cubic AlHfIrMg in F-43m, #216 / LDA / strong-absorption onset (α = 10 μm⁻¹): 1.670 eV / reflectivity at 589 nm: 47.15 % / optical constant n at 589 nm: 4.964 / extinction coefficient k at 589 nm: 1.415 / optical constant n at 193 nm: 1.541 / extinction coefficient k at 193 nm: 2.800